[r²SCAN] IrO2 (P42/mnm), dissolved Ti, rich limits set by the pure elements or spontaneous vacancies, ignoring other compounds (remark: this method missed its lab check; this route is in doubt): activation energy for Ir-vacancy-mediated diffusion at equilibrium under Ir-rich conditions, referenced to the most stable site = 8.61 eV, Q (V_Ir mechanism, equilibrium, O-rich, from the most stable site) = 5.75 eV
[RPBE on r²SCAN geometries] iridium monosilicide (IrSi) (Pnma), Zr dissolved, chemical-potential range limited by precipitation of the pure elements or by vacancies forming spontaneously, without other compounds as competing phases (remark: the same calculation in r2SCAN missed its lab check; may not be converged with the cell's size; this route is in doubt): activation energy for Ir-vacancy-mediated diffusion at equilibrium under Ir-rich conditions, referenced to the most stable site = 4.56 eV, Q (V_Ir mechanism, equilibrium, Si-rich, from the most stable site) = 2.27 eV